Computed values

With r²SCAN, we obtain for an In atom (bonded to 5 O; 3.45 Å from the defect) at an O vacancy (charge +2; the missing O was bonded to 1 In and 3 Zn; nearest metals Zn at 1.8 Å, Zn at 2.0 Å, In at 2.7 Å, Zn at 2.7 Å and In at 3.3 Å) in amorphous In-Zn-O with In:Zn = 2:1 (remark: not checked against measurements; a learned potential made the glass; without the cell's charged background, about 0.2 eV higher per unit of positive charge; with the core hole its sign may differ) an In 1s binding energy shift in the initial-state approximation, relative to the In mean in the pristine film of 0.16 eV and an initial-state In 1s core-level shift (CLS) from the same atom's binding energy in the pristine structure of -0.02 eV.
Calculations on an In atom (bonded to 5 O; 3.19 Å from the defect) at an O vacancy (charge +2; the missing O was bonded to 2 In, 1 Ga and 1 Zn; nearest metals Ga at 2.1 Å, Zn at 2.4 Å, In at 2.4 Å, In at 2.7 Å and Ga at 3.0 Å) in In-Ga-Zn oxide (amorphous, 2:1:2 metal atomic ratio) with r²SCAN (remark: not checked against measurements; a learned potential made the glass; includes a lasting rearrangement of the glass; without the cell's charged background, about 0.2 eV higher per unit of positive charge; with the core hole its sign may differ) yield an In 1s binding energy shift in the initial-state approximation, relative to the In mean in the pristine film of 0.28 eV and an initial-state In 1s core-level shift (CLS) from the same atom's binding energy in the pristine structure of -0.21 eV.
With r²SCAN, we obtain for an In atom (bonded to 5 O and 1 H; to 6 O without the defect; 2.08 Å from the defect) at an O vacancy holding one H (charge +1; as H on metal; the missing O was bonded to 2 In and 2 Zn; nearest metals Zn at 1.9 Å, In at 2.1 Å, Zn at 2.6 Å, In at 3.0 Å and In at 3.6 Å) in amorphous In-Zn-O with In:Zn = 1:1 (remark: not checked against measurements; a learned potential made the glass; without the cell's charged background, about 0.2 eV higher per unit of positive charge; with the core hole its sign may differ) an In 1s binding energy shift in the initial-state approximation, relative to the In mean in the pristine film of 0.22 eV and an initial-state In 1s core-level shift (CLS) from the same atom's binding energy in the pristine structure of 0.29 eV.
Calculations on an In atom (bonded to 4 O; 3.17 Å from the defect) at an O vacancy with one H 3.1 Å away (charge -1; as H on metal; the missing O was bonded to 1 In, 2 Ga and 1 Zn; the metals nearest to the vacant site are Zn at 1.6 Å, In at 2.0 Å, Ga at 2.3 Å, In at 3.2 Å and Ga at 3.4 Å) in amorphous InGaZnO₄ with a low mass density of 5.24 g cm⁻³ with r²SCAN (remark: not checked against measurements; a learned potential made the glass; it may ionize in a larger cell; metals trap two of the electrons, and in HSE06 such forms are almost never as stable as charge +1; without the cell's charged background, about 0.2 eV higher per unit of positive charge; with the core hole its sign may differ) yield an In 1s binding energy shift in the initial-state approximation, relative to the In mean in the pristine film of 0.34 eV and an initial-state In 1s core-level shift (CLS) from the same atom's binding energy in the pristine structure of 0.17 eV.
With r²SCAN, we obtain for an In atom (bonded to 6 O; 3.08 Å from the defect) at interstitial H (charge +1; as a hydroxyl; nearest metals In at 2.6 Å, In at 2.8 Å, In at 2.9 Å, In at 2.9 Å and In at 3.1 Å) in amorphous In-Zn-O with In:Zn = 5:1 (remark: not checked against measurements; a learned potential made the glass; without the cell's charged background, about 0.2 eV higher per unit of positive charge; with the core hole its sign may differ) an In 1s binding energy shift in the initial-state approximation, relative to the In mean in the pristine film of 0.00 eV and an initial-state In 1s core-level shift (CLS) from the same atom's binding energy in the pristine structure of -0.02 eV.
Calculations on an In atom (bonded to 6 O; 2.23 Å from the defect) at an O vacancy with two H 4.3 Å away (charge 0; as two H on metals; the missing O was bonded to 4 In; the metals nearest to the vacant site are In at 2.2 Å, In at 2.7 Å, In at 2.7 Å, In at 2.9 Å and Zn at 3.0 Å) in amorphous In-Zn oxide (In:Zn = 1:2) with r²SCAN (remark: not checked against measurements; a learned potential made the glass; includes a lasting rearrangement of the glass; with the core hole its sign may differ) yield an In 1s binding energy shift in the initial-state approximation, relative to the In mean in the pristine film of -0.15 eV and an initial-state In 1s core-level shift (CLS) from the same atom's binding energy in the pristine structure of -0.42 eV.
With r²SCAN, we obtain for an In atom (neighbours O at 1.99, 2.09, 2.12 and 2.49 Å; H at 1.77 Å; nearest metal Zn at 2.94 Å; 1.77 Å from the defect) at an O vacancy holding one H (charge +1; as H on metal; the missing O was bonded to 2 In and 2 Zn; nearest metals In at 1.8 Å, In at 2.1 Å, Zn at 2.4 Å, Zn at 2.7 Å and Zn at 2.9 Å) in In-Ga-Zn oxide (amorphous, 5:1:6 metal atomic ratio) (remark: not checked against measurements; a learned potential made the glass; includes a lasting rearrangement of the glass; without the cell's charged background, about 0.2 eV higher per unit of positive charge; with the core hole its sign may differ) an In 1s binding energy shift in the initial-state approximation, relative to the In mean in the pristine film of 0.31 eV and an initial-state In 1s core-level shift (CLS) from the same atom's binding energy in the pristine structure of 0.62 eV.
With r²SCAN, we obtain for an In atom (bonded to 5 O; 2.89 Å from the defect) (the lower in shift of 2 such) at interstitial H (charge -1; as H on metal; nearest metals In at 1.8 Å, Ga at 2.3 Å, In at 2.9 Å, In at 2.9 Å and In at 3.7 Å) in In-Ga-Zn oxide (amorphous, 10:1:1 metal atomic ratio) (remark: not checked against measurements; a learned potential made the glass; usually not the lowest form at this charge; without the cell's charged background, about 0.2 eV higher per unit of positive charge; with the core hole its sign may differ) an In 1s binding energy shift in the initial-state approximation, relative to the In mean in the pristine film of 0.13 eV and an initial-state In 1s core-level shift (CLS) from the same atom's binding energy in the pristine structure of -0.22 eV.
Calculations on an In atom (neighbours O at 2.07, 2.09, 2.16, 2.26, 2.27 and 2.36 Å; nearest metal Ga at 2.91 Å) in amorphous In-Ga-O with In:Ga = 1:5 (defect-free, melt-quenched sample 3) with r²SCAN (remark: not checked against measurements; a learned potential made the glass) yield an In 1s binding energy shift in the initial-state approximation, relative to the In mean in the pristine film of -0.15 eV.
With r²SCAN, we obtain for an In atom (bonded to 5 O and 1 H; to 6 O without the defect; 1.95 Å from the defect) at an O vacancy holding two H (charge 0; as two H on metals; the missing O was bonded to 4 In; nearest metals In at 2.2 Å, In at 2.2 Å, In at 2.3 Å, In at 2.4 Å and Ga at 3.7 Å) in amorphous In-Ga-O with In:Ga = 2:1 (remark: not checked against measurements; a learned potential made the glass; with the core hole its sign may differ) an In 1s binding energy shift in the initial-state approximation, relative to the In mean in the pristine film of 0.11 eV and an initial-state In 1s core-level shift (CLS) from the same atom's binding energy in the pristine structure of -0.03 eV.
Calculations on an In atom (bonded to 6 O; 3.96 Å from the defect) at an O vacancy holding one H (charge +1; as H on metal; the missing O was bonded to 2 In, 1 Ga and 1 Zn; nearest metals Ga at 1.9 Å, Zn at 2.1 Å, In at 2.3 Å, In at 2.7 Å and In at 3.2 Å) in In-Ga-Zn oxide (amorphous, 3:2:1 metal atomic ratio) with r²SCAN (remark: not checked against measurements; a learned potential made the glass; without the cell's charged background, about 0.2 eV higher per unit of positive charge; with the core hole its sign may differ) yield an In 1s binding energy shift in the initial-state approximation, relative to the In mean in the pristine film of 0.20 eV and an initial-state In 1s core-level shift (CLS) from the same atom's binding energy in the pristine structure of 0.02 eV.
Calculations on an In atom (neighbours O at 2.07, 2.11, 2.18 and 2.21 Å; H at 1.98 Å; nearest metal In at 3.26 Å; 1.98 Å from the defect) at an O vacancy holding one H (charge -1; as H on metal; the missing O was bonded to 4 In; nearest metals In at 1.8 Å, In at 2.1 Å, In at 2.5 Å, In at 2.5 Å and Ga at 3.4 Å) in In-Ga-Zn oxide (amorphous, 4:1:1 metal atomic ratio) with r²SCAN (remark: not checked against measurements; a learned potential made the glass; it may ionize in a larger cell; metals trap two of the electrons, and in HSE06 such forms are almost never as stable as charge +1; without the cell's charged background, about 0.2 eV higher per unit of positive charge; with the core hole its sign may differ) yield an In 1s binding energy shift in the initial-state approximation, relative to the In mean in the pristine film of 0.47 eV and an initial-state In 1s core-level shift (CLS) from the same atom's binding energy in the pristine structure of 0.22 eV.
Calculations on an In atom (bonded to 5 O; to 6 O without the defect; 2.43 Å from the defect) at an O vacancy (charge 0; the missing O was bonded to 3 In and 1 Zn; nearest metals In at 1.8 Å, In at 2.1 Å, Zn at 2.4 Å, In at 2.4 Å and Ga at 2.9 Å) in In-Ga-Zn oxide (amorphous, 3:1:1 metal atomic ratio) with r²SCAN (remark: not checked against measurements; a learned potential made the glass; with the core hole its sign may differ) yield an In 1s binding energy shift in the initial-state approximation, relative to the In mean in the pristine film of 0.50 eV and an initial-state In 1s core-level shift (CLS) from the same atom's binding energy in the pristine structure of 0.61 eV.
With r²SCAN, we obtain for an In atom (bonded to 5 O; 2.33 Å from the defect) at an O vacancy with one H 3.3 Å away (charge -1; as H on metal; the missing O was bonded to 3 In; the metals nearest to the vacant site are In at 1.4 Å, In at 1.9 Å, In at 2.3 Å, In at 3.1 Å and In at 3.8 Å) in amorphous In₂O₃ (a-In₂O₃) (remark: not checked against measurements; a learned potential made the glass; metals trap two of the electrons, and in HSE06 such forms are almost never as stable as charge +1; without the cell's charged background, about 0.2 eV higher per unit of positive charge; with the core hole its sign may differ) an In 1s binding energy shift in the initial-state approximation, relative to the In mean in the pristine film of -0.14 eV and an initial-state In 1s core-level shift (CLS) from the same atom's binding energy in the pristine structure of 0.02 eV.
With r²SCAN, we obtain for an In atom (neighbours O at 2.09, 2.18, 2.21, 2.34 and 2.43 Å; H at 1.74 Å; nearest metal Ga at 3.11 Å; 1.74 Å from the defect) at interstitial H (charge -1; as H on metal; nearest metals In at 1.7 Å, In at 2.1 Å, In at 2.9 Å, Ga at 3.0 Å and In at 3.6 Å) in amorphous In-Ga-O with In:Ga = 3:1 (remark: not checked against measurements; a learned potential made the glass; usually not the lowest form at this charge; includes a lasting rearrangement of the glass; without the cell's charged background, about 0.2 eV higher per unit of positive charge; with the core hole its sign may differ) an In 1s binding energy shift in the initial-state approximation, relative to the In mean in the pristine film of 0.01 eV and an initial-state In 1s core-level shift (CLS) from the same atom's binding energy in the pristine structure of 0.08 eV.
With r²SCAN, we obtain for an In atom (neighbours O at 2.10, 2.11, 2.15, 2.27 and 2.41 Å; H at 1.90 Å; nearest metal In at 3.17 Å; 1.9 Å from the defect) at an O vacancy holding one H (charge -1; as H on metal; the missing O was bonded to 2 In and 2 Zn; nearest metals In at 2.2 Å, In at 2.3 Å, Zn at 2.4 Å, Ga at 2.9 Å and Zn at 3.0 Å) in amorphous In-Ga-Zn oxide (In:Ga:Zn = 2:1:3) (remark: not checked against measurements; a learned potential made the glass; it may ionize in a larger cell; metals trap two of the electrons, and in HSE06 such forms are almost never as stable as charge +1; without the cell's charged background, about 0.2 eV higher per unit of positive charge; with the core hole its sign may differ) an In 1s binding energy shift in the initial-state approximation, relative to the In mean in the pristine film of -0.18 eV and an initial-state In 1s core-level shift (CLS) from the same atom's binding energy in the pristine structure of 0.12 eV.
Calculations on an In atom (bonded to 5 O; to 6 O without the defect; 3.50 Å from the defect) at an O vacancy (charge +2; the missing O was bonded to 1 In and 2 Ga; nearest metals Ga at 2.1 Å, Ga at 2.4 Å, Ga at 2.8 Å, In at 3.2 Å and Ga at 3.4 Å) in amorphous In-Ga oxide (In:Ga = 1:2) with r²SCAN (remark: not checked against measurements; a learned potential made the glass; includes a lasting rearrangement of the glass; without the cell's charged background, about 0.2 eV higher per unit of positive charge; with the core hole its sign may differ) yield an In 1s binding energy shift in the initial-state approximation, relative to the In mean in the pristine film of 0.39 eV and an initial-state In 1s core-level shift (CLS) from the same atom's binding energy in the pristine structure of 0.21 eV.